Rh4Zn3Al [I4/mmm] by DFT-r2SCAN => formation energy -0.66 eV per atom
MgScB [P-3m1, trigonal], (0001) surface plane by RPA, on RPBE's structures => adsorption energy of CO in the RPA -2.16 eV
MoZn3Hg8Te12 [P1, triclinic], (001) surface plane by r2SCAN+rVV10 => surface energy 0.31 J/m²
SnTi2Sc [Cmcm, orthorhombic], ISPIN = 1 by r2SCAN+rVV10 => formation energy -0.35 eV per atom